Calculated properties

| Crystal | Symmetry | Case | Theory | Near-Fermi-level density of states (DOS, window half-width ≈ 0.4 eV) [states/eV per atom] |
|---|---|---|---|---|
| Y$_2$Pt | Pnma | substitutional Ag impurity at the Pt site (Ag$_{\mathrm{Pt}}$), 1 out of 8 | PBEsol | 0.939 |